crystal & symmetry & case & functional & result & lab value \\
\hline
hexagonal Sb & P63/mmc, hexagonal & - & PBE+D3 & computed band gap E_g 0.00 eV & Sb (amorphous): band gap = 0.1 eV \\
Pt2CoGe2 & Amm2 & at 2.5 GPa & optB86b-vdW & electronic DOS in a window of about ±0.2 eV centered on the Fermi energy 0.542 states/eV per atom & - \\